DFT results

compound; symmetry; theory; K_0 [GPa]
Sr5Ge2Te2; Cmce, #64; r2SCAN+rVV10; 38
SnSrN2; R-3m, #166; r2SCAN+rVV10; 146